First-principles data

Task: estimate the r2SCAN meta-GGA result for a configurationally random alloy of MnIr0.25Ga0.75 (No. 123).
Answer: volume 14 Å³/atom

Task: estimate the r2SCAN meta-GGA result for GdNi4Au (No. 216).
Answer: volume 14 Å³/atom